First-principles data

Task: estimate the r2SCAN+D3(BJ)-ATM result for ordered Ta0.5Nb0.5AsP [P-1].
Answer: energy relative to the composition-weighted average of NbAsP and TaAsP in their C2/m forms -0.256 meV per atom